Computed values

* Si$_{0.5}$Ge$_{0.5}$ grown pseudomorphically on Si(001), interstitial H (charge -1; 7.5 Å into the Si0.5Ge0.5 from the interface; nearest its centre are H at 0.0 Å, Si at 1.6 Å and Si at 2.3 Å) in a stack: PBEsol on HSE06 geometries (remark: atoms' shifts narrowly missed their lab check; one small model of the interface) defect-induced initial-state Si 2p core-level shift for one atom 2.7 Å from the defect center -0.33 eV, defect-induced initial-state Ge 2p core-level shift for one atom 2.8 Å from the defect center -0.22 eV, defect-induced initial-state Si 2p core-level shift for one atom 2.8 Å from the defect center -0.19 eV, defect-induced initial-state Si 2p core-level shift for one atom 3.0 Å from the defect center -0.17 eV, defect-induced initial-state Ge 2p core-level shift for one atom 4.2 Å from the defect center -0.55 eV, initial-state ΔBE(Ge 2p) due to the defect (avg. of 2 atoms, 4.4 Å from defect center) -0.17 eV
* HfO$_{2}$/Si(001) interface, Si dangling bond (backed by two Si and one O) with added NH2 (charge 0; 0.4 Å into the amorphous HfO2 from the interface; nearest its centre are N at 0.3 Å, H at 1.0 Å and H at 1.1 Å) in a stack: PBEsol on HSE06 geometries (remark: atoms' shifts narrowly missed their lab check; one small model of the interface) defect-induced initial-state Si 2p core-level shift for one atom 4.0 Å from the defect center 0.04 eV, defect-induced initial-state Hf 4f core-level shift for one atom 4.0 Å from the defect center -0.04 eV, defect-induced initial-state Hf 4f core-level shift for one atom 4.2 Å from the defect center 0.02 eV, defect-induced initial-state Hf 4f core-level shift for one atom 4.3 Å from the defect center 0.01 eV, defect-induced initial-state Si 2p core-level shift for one atom 4.3 Å from the defect center 0.03 eV, defect-induced initial-state Si 2p core-level shift for one atom 4.4 Å from the defect center 0.02 eV
* SiO$_{2}$ on polar-face GaN, O vacancy (charge +2; 2.5 Å into the amorphous SiO2 from the interface at the Ga face (0001) of GaN; nearest its centre are Si at 2.1 Å, O at 2.3 Å and O at 2.4 Å) in a stack: PBEsol on HSE06 geometries (remark: atoms' shifts narrowly missed their lab check; one small model of the interface; a bond of the stack has broken; this charge may be bound only by the small cell) defect-induced initial-state Si 2p core-level shift for one atom 2.1 Å from the defect center 2.55 eV, defect-induced initial-state O 1s core-level shift for one atom 2.3 Å from the defect center 1.02 eV, defect-induced initial-state O 1s core-level shift for one atom 2.4 Å from the defect center 2.29 eV, defect-induced O 1s XPS binding energy shift in the initial-state approximation for the one atom of the lower-valued of 2 types located 2.6 Å from the center of the defect 0.98 eV, defect-induced O 1s core-level binding energy shift (initial-state approximation, single atom at 2.6 Å from the defect centre, higher-valued of 2 groups there) 2.29 eV, defect-induced initial-state Si 2p core-level shift for one atom 2.6 Å from the defect center 0.46 eV
* Si$_{4}$O$_{5}$N$_{2}$/Si(001) interface, interstitial O (charge 0; 0.5 Å into the Si from the interface; nearest its centre are O at 0.0 Å, Si at 1.6 Å and Si at 1.7 Å) in a stack: PBEsol on HSE06 geometries (remark: atoms' shifts narrowly missed their lab check; one small model of the interface) defect-induced initial-state Si 2p core-level shift for one atom 3.5 Å from the defect center 0.07 eV, initial-state ΔBE(Si 2p) due to the defect (avg. of 2 atoms, 3.6 Å from defect center) 0.01 eV
* SiO$_{2}$/strained-Si$_{0.5}$Ge$_{0.5}$(001) (in-plane lattice constant of Si), Si dangling bond (backed by two Si and one Ge, a model of the Pb1 centre) (charge 0; spin moment 1 μB; 1.0 Å into the Si0.5Ge0.5 from the interface; nearest its centre are Si at 0.0 Å, Si at 2.3 Å and Si at 2.3 Å) in a stack: PBEsol on HSE06 geometries (remark: atoms' shifts narrowly missed their lab check; one small model of the interface; the alloy is an ordered stand-in) defect-induced initial-state Si 2p core-level shift for one atom 0.0 Å from the defect center 0.18 eV, initial-state ΔBE(Si 2p) due to the defect (avg. of 2 atoms, 2.3 Å from defect center) 0.03 eV, defect-induced initial-state Ge 2p core-level shift for one atom 2.4 Å from the defect center 0.03 eV, initial-state contribution to the defect-induced O 1s binding-energy shift ΔE$_{B}$, averaged over 2 atoms 3.3 Å from the defect center (algebraically lower of 2 distinct shifts at that distance) -0.04 eV, defect-induced O 1s core-level binding energy shift (initial-state approximation, single atom at 3.3 Å from the defect centre, higher-valued of 2 groups there) 0.04 eV, defect-induced initial-state O 1s core-level shift for one atom 3.4 Å from the defect center -0.01 eV
* HfO$_{2}$/SiO$_{2}$ on strained Si$_{0.75}$Ge$_{0.25}$(001) with the in-plane lattice constant of Si, Si dangling bond (backed by two Ge and one O) with added OH (charge 0; 0.4 Å into the amorphous SiO2 from the Si0.75Ge0.25/SiO2 interface at the channel's lower face; nearest its centre are O at 0.5 Å, H at 1.0 Å and Si at 1.3 Å) in a stack: PBEsol on HSE06 geometries (remark: atoms' shifts narrowly missed their lab check; one small model of the interface; the alloy is an ordered stand-in) defect-induced initial-state Si 2p core-level shift for one atom 1.3 Å from the defect center 0.30 eV, defect-induced initial-state O 1s core-level shift for one atom 2.5 Å from the defect center 0.04 eV, defect-induced initial-state Ge 2p core-level shift for one atom 3.0 Å from the defect center -0.05 eV, defect-induced initial-state O 1s core-level shift for one atom 3.0 Å from the defect center 0.30 eV, defect-induced initial-state Ge 2p core-level shift for one atom 3.1 Å from the defect center -0.04 eV, defect-induced initial-state O 1s core-level shift for one atom 3.5 Å from the defect center 0.02 eV
* Si(001)–SiO$_{2}$ interface subjected to a biaxial compression of 1.5%, interstitial H (charge +1; 4.8 Å into the amorphous SiO2 from the interface; nearest its centre are H at 0.0 Å, O at 1.0 Å and O at 1.4 Å) in a stack: PBEsol on HSE06 geometries (remark: atoms' shifts narrowly missed their lab check; one small model of the interface) defect-induced initial-state Si 2p core-level shift for one atom 2.5 Å from the defect center 1.11 eV, defect-induced initial-state O 1s core-level shift for one atom 2.7 Å from the defect center 1.08 eV, defect-induced initial-state O 1s core-level shift for one atom 2.8 Å from the defect center 0.96 eV, defect-induced initial-state O 1s core-level shift for one atom 3.1 Å from the defect center 0.79 eV, defect-induced initial-state Si 2p core-level shift for one atom 3.1 Å from the defect center 0.83 eV, defect-induced initial-state O 1s core-level shift for one atom 3.2 Å from the defect center 1.01 eV